Calculated properties

Formula, Symmetry, Case, Functional, Calculated energy gap [eV], expt.
rock-salt RbCl, Fm-3m, -, HSE06@PBE, 6.34, band gap = 8.3 eV
Na2Te, Fm-3m, -, r2SCAN, 2.67, -
tetragonal AlBN2, P-4m2, -, PBEsol0, 4.99, -
tetragonal Pb2Se2TeZn, I4/mmm, -, LDA, 0.00, -
antifluorite Rb2Se, Fm-3m, -, PBEsol, 1.81, -
zinc-blende GaP, F-43m, -, r2SCAN, 1.87, band gap = 2.24 eV (300 K)
Al2PSb, P-4m2, +2% uniaxial strain along [100], GW (G₀W₀@PBE), 1.11, -
2H-SnS2, P-3m1, +1.6% biaxial strain in the (0001) plane, PBE+D3(BJ), 1.04, "unstrained SnS2 (P-3m1): band gap = 2.2 eV (298 K, direct)"
sphalerite (SZn), -, +1% equibiaxial strain in (001), PBE+D2, 2.14, "unstrained SZn (sphalerite, F-43m): band gap = 3.6 eV (at Γ)"
rhombohedral AgMg, R-3m, -, LDA, 0.00, "AgMg (Pm-3m): band gap = 0 eV (metallic, no gap)"
rutile SnO2, P42/mnm, started as rutile, GW (G₀W₀@PBE), 2.22, band gap = 3.5 eV (n-type electrode)
rutile GeO2, -, +4.5% equibiaxial strain in (100), PBE0@PBE, 3.21, "unstrained GeO2 (rutile, P42/mnm): band gap = 4.68 eV"
rock salt MgS, Fm-3m, -, GW (G₀W₀@PBEsol), 4.17, -
cubic SeZn, Fm-3m, -, r2SCAN, 0.00, "SeZn (phase not stated): band gap = 2.7 eV (300 K, direct; zincblende and wurtzite not distinguished)"
AlB2-type B2Y, P6/mmm, +1% axial strain in the [11-20] direction, PW91, 0.00, "unstrained B2Y (P6/mmm): band gap = 0 eV (metallic, no gap)"
cubic HfPtSi, F-43m, +0.75% equibiaxial strain in (111), PBE, 1.22, -